Calculated properties

- layer of atomically adsorbed fluorine on the Si termination of ZrSi2(021) (axis convention c < a < b), in-plane cell area 0.92 nm²: rev-vdW-DF2 (remark: not checked against measurements; the surface itself rearranges; may be far too high, as forms that rebuild the surface were set aside) average formation energy per adsorbate at a coverage of 15.3 nm⁻², relative to gas-phase F2 -4.02 eV, average formation energy per adsorbate at a coverage of 17.5 nm⁻², relative to gas-phase F2 -3.96 eV, average formation energy per adsorbate at a coverage of 18.6 nm⁻², relative to gas-phase F2 -3.92 eV